DFT results

* SnIn₂CaO₆ (R3, rhombohedral): r²SCAN maximum e_33 over all directions 0.29 C m⁻², maximum longitudinal piezoelectric coefficient d_33* 2.6 pC/N, maximum shear piezoelectric charge constant 5.0 pC/N, hydrostatic piezoelectric strain coefficient (magnitude) 0.2 pC/N, max. longitudinal piezo voltage constant g 26.7 mV m/N, maximum thickness-mode electromechanical coupling coefficient k_t² 0.3 %
* beryllium diphosphide (BeP₂) (P4₁2₁2, tetragonal): r²SCAN maximum e_33 over all directions 0.00 C m⁻², maximum longitudinal piezoelectric coefficient d_33* 0.0 pC/N, maximum shear piezoelectric charge constant 0.0 pC/N, hydrostatic piezoelectric strain coefficient (magnitude) 0.0 pC/N, max. longitudinal piezo voltage constant g 0.0 mV m/N, maximum thickness-mode electromechanical coupling coefficient k_t² 0.0 %
* In₂Zn₂S₅ (R3m, rhombohedral): r2SCAN+rVV10 and r2SCAN maximum e_33 over all directions 1.10 C m⁻², maximum longitudinal piezoelectric coefficient d_33* 13.4 pC/N, maximum shear piezoelectric charge constant 11.4 pC/N, hydrostatic piezoelectric strain coefficient (magnitude) 9.2 pC/N, max. longitudinal piezo voltage constant g 105 mV m/N, maximum thickness-mode electromechanical coupling coefficient k_t² 10.2 %
* ZnMgSe₂ (Pmn2₁, orthorhombic): r2SCAN+rVV10 and r2SCAN maximum e_33 over all directions 0.30 C m⁻², maximum longitudinal piezoelectric coefficient d_33* 5.1 pC/N, maximum shear piezoelectric charge constant 7.7 pC/N, hydrostatic piezoelectric strain coefficient (magnitude) 0.1 pC/N, max. longitudinal piezo voltage constant g 67.7 mV m/N, maximum thickness-mode electromechanical coupling coefficient k_t² 1.3 %
* ZnSc2GeO6 (R3): r²SCAN maximum e_33 over all directions 2.98 C m⁻², maximum longitudinal piezoelectric coefficient d_33* 12.9 pC/N, maximum shear piezoelectric charge constant 11.1 pC/N, hydrostatic piezoelectric strain coefficient (magnitude) 16.9 pC/N, max. longitudinal piezo voltage constant g 49.6 mV m/N, maximum thickness-mode electromechanical coupling coefficient k_t² 16.8 %
* 4H-gallium(II) selenide: r2SCAN+rVV10 and r2SCAN maximum e_33 over all directions 0.02 C m⁻², maximum longitudinal piezoelectric coefficient d_33* 0.7 pC/N, maximum shear piezoelectric charge constant 1.6 pC/N, hydrostatic piezoelectric strain coefficient (magnitude) 0.4 pC/N, max. longitudinal piezo voltage constant g 9.8 mV m/N, maximum thickness-mode electromechanical coupling coefficient k_t² 0.0 %
* NH₄In(C₂O₄)₂·2H₂O (P6₂22, hexagonal): r2SCAN+rVV10 and r2SCAN maximum e_33 over all directions 0.00 C m⁻², maximum longitudinal piezoelectric coefficient d_33* 0.0 pC/N, maximum shear piezoelectric charge constant 4.2 pC/N, hydrostatic piezoelectric strain coefficient (magnitude) 0.0 pC/N, max. longitudinal piezo voltage constant g 0.0 mV m/N, maximum thickness-mode electromechanical coupling coefficient k_t² 0.0 %
* HgMgS₂ (Pna2₁, orthorhombic): r²SCAN maximum e_33 over all directions 0.50 C m⁻², maximum longitudinal piezoelectric coefficient d_33* 10.2 pC/N, maximum shear piezoelectric charge constant 20.1 pC/N, hydrostatic piezoelectric strain coefficient (magnitude) 1.1 pC/N, max. longitudinal piezo voltage constant g 90.0 mV m/N, maximum thickness-mode electromechanical coupling coefficient k_t² 2.4 %
* CoGaAlO4 (P41): r2SCAN+U and HSE06 maximum e_33 over all directions 0.02 C m⁻², maximum longitudinal piezoelectric coefficient d_33* 0.1 pC/N, maximum shear piezoelectric charge constant 0.2 pC/N, hydrostatic piezoelectric strain coefficient (magnitude) 0.1 pC/N, max. longitudinal piezo voltage constant g 1.3 mV m/N, maximum thickness-mode electromechanical coupling coefficient k_t² 0.0 %
* Ca₃SrSi₂ (Pmc2₁, orthorhombic): r²SCAN maximum e_33 over all directions 0.34 C m⁻², maximum longitudinal piezoelectric coefficient d_33* 6.4 pC/N, maximum shear piezoelectric charge constant 11.0 pC/N, hydrostatic piezoelectric strain coefficient (magnitude) 1.4 pC/N, max. longitudinal piezo voltage constant g 27.0 mV m/N, maximum thickness-mode electromechanical coupling coefficient k_t² 0.6 %
* wurtzite-stannite SnHgAg₂S₄: r2SCAN+rVV10 and r2SCAN maximum e_33 over all directions 0.61 C m⁻², maximum longitudinal piezoelectric coefficient d_33* 15.1 pC/N, maximum shear piezoelectric charge constant 32.5 pC/N, hydrostatic piezoelectric strain coefficient (magnitude) 1.1 pC/N, max. longitudinal piezo voltage constant g 119 mV m/N, maximum thickness-mode electromechanical coupling coefficient k_t² 3.2 %
* ZnCdSeS (P3m1, trigonal): r²SCAN maximum e_33 over all directions 0.25 C m⁻², maximum longitudinal piezoelectric coefficient d_33* 5.7 pC/N, maximum shear piezoelectric charge constant 10.2 pC/N, hydrostatic piezoelectric strain coefficient (magnitude) 0.9 pC/N, max. longitudinal piezo voltage constant g 69.4 mV m/N, maximum thickness-mode electromechanical coupling coefficient k_t² 0.9 %
* RhPS (P2₁3, cubic): r²SCAN maximum e_33 over all directions 0.15 C m⁻², maximum longitudinal piezoelectric coefficient d_33* 0.8 pC/N, maximum shear piezoelectric charge constant 1.4 pC/N, hydrostatic piezoelectric strain coefficient (magnitude) 0.0 pC/N, max. longitudinal piezo voltage constant g 5.0 mV m/N, maximum thickness-mode electromechanical coupling coefficient k_t² 0.0 %
* RhPdCo₂O₆ (R3, rhombohedral): r2SCAN+U and HSE06 maximum e_33 over all directions 0.51 C m⁻², maximum longitudinal piezoelectric coefficient d_33* 2.4 pC/N, maximum shear piezoelectric charge constant 4.2 pC/N, hydrostatic piezoelectric strain coefficient (magnitude) 0.4 pC/N, max. longitudinal piezo voltage constant g 20.6 mV m/N, maximum thickness-mode electromechanical coupling coefficient k_t² 0.6 %
* Ba4Ta2WO12 (R3m): r²SCAN maximum e_33 over all directions 0.43 C m⁻², maximum longitudinal piezoelectric coefficient d_33* 3.8 pC/N, maximum shear piezoelectric charge constant 7.5 pC/N, hydrostatic piezoelectric strain coefficient (magnitude) 1.6 pC/N, max. longitudinal piezo voltage constant g 8.2 mV m/N, maximum thickness-mode electromechanical coupling coefficient k_t² 0.2 %
* cadmium germanium nitride (CdGeN₂) (Pna2₁, orthorhombic): r²SCAN maximum e_33 over all directions 0.86 C m⁻², maximum longitudinal piezoelectric coefficient d_33* 4.5 pC/N, maximum shear piezoelectric charge constant 7.1 pC/N, hydrostatic piezoelectric strain coefficient (magnitude) 0.4 pC/N, max. longitudinal piezo voltage constant g 40.6 mV m/N, maximum thickness-mode electromechanical coupling coefficient k_t² 2.3 %
* verneite (Al₂Ca₃Na₂F₁₄): r²SCAN maximum e_33 over all directions 0.17 C m⁻², maximum longitudinal piezoelectric coefficient d_33* 2.5 pC/N, maximum shear piezoelectric charge constant 4.4 pC/N, hydrostatic piezoelectric strain coefficient (magnitude) 0.0 pC/N, max. longitudinal piezo voltage constant g 40.5 mV m/N, maximum thickness-mode electromechanical coupling coefficient k_t² 0.4 %
* Al₂MgTe₂Se₂ (C2, monoclinic): r2SCAN+rVV10 and r2SCAN maximum e_33 over all directions 0.18 C m⁻², maximum longitudinal piezoelectric coefficient d_33* 3.3 pC/N, maximum shear piezoelectric charge constant 7.5 pC/N, hydrostatic piezoelectric strain coefficient (magnitude) 0.2 pC/N, max. longitudinal piezo voltage constant g 46.0 mV m/N, maximum thickness-mode electromechanical coupling coefficient k_t² 0.6 %
* thallium(I) molybdate (Tl₂MoO₄) (C2, monoclinic): r²SCAN maximum e_33 over all directions 0.41 C m⁻², maximum longitudinal piezoelectric coefficient d_33* 15.2 pC/N, maximum shear piezoelectric charge constant 23.5 pC/N, hydrostatic piezoelectric strain coefficient (magnitude) 12.7 pC/N, max. longitudinal piezo voltage constant g 94.0 mV m/N, maximum thickness-mode electromechanical coupling coefficient k_t² 2.9 %
* WLaBO₆ (P2₁, monoclinic): r²SCAN maximum e_33 over all directions 1.58 C m⁻², maximum longitudinal piezoelectric coefficient d_33* 15.3 pC/N, maximum shear piezoelectric charge constant 18.3 pC/N, hydrostatic piezoelectric strain coefficient (magnitude) 5.2 pC/N, max. longitudinal piezo voltage constant g 109 mV m/N, maximum thickness-mode electromechanical coupling coefficient k_t² 11.7 %
* ZnHg₂S₃ (P3m1, trigonal): r²SCAN maximum e_33 over all directions 0.56 C m⁻², maximum longitudinal piezoelectric coefficient d_33* 10.8 pC/N, maximum shear piezoelectric charge constant 18.6 pC/N, hydrostatic piezoelectric strain coefficient (magnitude) 1.6 pC/N, max. longitudinal piezo voltage constant g 66.2 mV m/N, maximum thickness-mode electromechanical coupling coefficient k_t² 2.1 %
* CdMgSe₂ (Pmc2₁, orthorhombic): r2SCAN+rVV10 and r2SCAN maximum e_33 over all directions 0.37 C m⁻², maximum longitudinal piezoelectric coefficient d_33* 8.7 pC/N, maximum shear piezoelectric charge constant 13.1 pC/N, hydrostatic piezoelectric strain coefficient (magnitude) 0.3 pC/N, max. longitudinal piezo voltage constant g 112 mV m/N, maximum thickness-mode electromechanical coupling coefficient k_t² 2.2 %
* HgMgSi₂As₄ (I-4, tetragonal): r²SCAN maximum e_33 over all directions 0.09 C m⁻², maximum longitudinal piezoelectric coefficient d_33* 1.1 pC/N, maximum shear piezoelectric charge constant 3.8 pC/N, hydrostatic piezoelectric strain coefficient (magnitude) 0.0 pC/N, max. longitudinal piezo voltage constant g 8.6 mV m/N, maximum thickness-mode electromechanical coupling coefficient k_t² 0.1 %
* InPS₄ (I-4, tetragonal): r²SCAN maximum e_33 over all directions 0.15 C m⁻², maximum longitudinal piezoelectric coefficient d_33* 4.7 pC/N, maximum shear piezoelectric charge constant 20.1 pC/N, hydrostatic piezoelectric strain coefficient (magnitude) 0.0 pC/N, max. longitudinal piezo voltage constant g 61.3 mV m/N, maximum thickness-mode electromechanical coupling coefficient k_t² 0.6 %